Computed values

r2SCAN run on C4Ti2V3 (C2/m, no. 12), (201)-oriented surface finished: WF = 3.50 eV
r2SCAN run on C2GaTa3 (P6_3/mmc, no. 194), (10-10)-oriented surface finished: WF = 3.84 eV
r2SCAN run on CoGa2Zr6 (P-62m, no. 189), (10-10)-oriented surface finished: WF = 3.74 eV
r2SCAN+rVV10 run on Th2Rh2Hg (P4/mbm), (211) surface finished: WF = 3.38 eV
r2SCAN+rVV10 run on As2Cu4Sr (R-3m, no. 166), (10-11)-oriented surface finished: WF = 3.85 eV
r2SCAN run on Cu2Al3 (P-3m1), (10-10) surface finished: WF = 4.51 eV
r2SCAN run on Rh4SbZn3 (I4/mmm, no. 139), (114)-oriented surface finished: WF = 4.65 eV
r2SCAN run on AlFe4 (I4/m, no. 87), (100)-oriented surface finished: WF = 4.15 eV